Calculated properties

At the r2SCAN+rVV10 level, SiF4 adsorbed on the clean TiN(100) surface (coverage 0.86 per nm², intact) shows a shortest bond length between an F atom of the adsorbate and an Ti atom of the surface of 2.31 Å, a shortest bond length between an Si atom of the adsorbate and an N atom of the surface of 1.71 Å and a largest change in Si-F bond length on adsorption of 0.116 Å.
According to rev-vdW-DF2, SiMe3F adsorbed on bare C54-TiSi2(001) (coverage 0.64 per nm², intact) (remark: the thin slab distorts; the surface is metastable, as it has a lower form; at best metastable, as a reacted form is lower in r2SCAN+rVV10) has a shortest bond length between an F atom of the adsorbate and an Ti atom of the surface of 2.15 Å.